Simulation summary

reaction Rh(Cp)* + H* → Rh* + CpH* on Rh(111) / rev-vdW-DF2 (remark: this method missed its lab check; the path may rise further; a lower path, on which other bonds change too, may exist; only an estimate, as no saddle converged) / activation energy Ea (reference: reactants adsorbed separately): 1.72 eV
reaction Ru(EtCp)2* + O* → Ru(EtCp)* + cyclo[C(CH2CH3)(O)CHCHCHCH]* on Ru(0001) precovered with 5.0 O per nm², 1.59 nm² surface supercell / r2SCAN+rVV10//rev-vdW-DF2 (remark: the same calculation in rev-vdW-DF2 missed its lab check on clean surfaces' barriers; DFT didn't follow the whole path) / activation energy Ea (reference: reactants adsorbed separately): 2.31 eV
elementary step BH3* + F* → BH2* + HF* on Mo(321) / rev-vdW-DF2 (remark: this method missed its lab check) / activation energy Ea (reference: reactants adsorbed separately): 1.74 eV
reaction TiI4* + SiH3* → TiI3* + SiH3I* on Si-terminated TiSi(210) (axes b < c < a) / optB88-vdW//rev-vdW-DF2 (remark: the same calculation in rev-vdW-DF2 missed its lab check; close to its periodic image, so may depend on the cell's size) / activation energy Ea (reference: reactants adsorbed separately): 0.37 eV
the reaction CH2CHC(O)CHCCC* + O* → CH2CC(O)CHCCC* + OH* on Ir(211) / RPBE//rev-vdW-DF2 (remark: the barrier may be far too high, as the path may not begin at the reactant's lowest pose) / activation energy Ea (reference: reactants adsorbed separately): 2.07 eV